crystal, space group, case, lab value, functional, result
YAlMoN4, No. 23, -, -, r2SCAN, volume per atom 13.4 Å3/atom
VMn4B3, I4/mcm, (102) surface, -, r2SCAN, surface formation energy 2.49 J/m²
Fe2Ti2O7, No. 9, -, -, HSE06, HSE06 mean altermagnetic band splitting 0.057 eV
Li5Hf3Ti4Te14, No. 164, -, -, r2SCAN, enthalpy of formation -0.99 eV/atom
TiTa2FeCoGeC3, No. 99, -, -, PBEsol, incompressibility 257 GPa
Cu4MgO3, No. 15, -, -, r2SCAN, enthalpy of formation -1.01 eV/atom
Zr3O5Se, No. 59, -, -, HSE06, calculated energy band gap 2.56 eV
TiSnSi, P21, -, -, r2SCAN, enthalpy of formation -0.45 eV/atom
KMn2S2, No. 139, -, -, r2SCAN+rVV10, maximum local moment m_max 3.53 μ_B; magnetization 0.00 T; E(lowest non-FM order) − E(FM) -250 meV per magnetic atom
AlPO4, No. 3, -, -, DD-RSH-CAM, "calculated DD-RSH-CAM direct–fundamental gap difference E_g,dir − E_g 0.03 eV"
CaAuAlO4, No. 19, -, -, r2SCAN, net spin moment 0.00 μ_B/atom
Pd2Si, I4/mmm, -, "Pd2Si (P-62m): band gap = 0 eV (a metal, no gap)", r2SCAN, calculated energy band gap 0.00 eV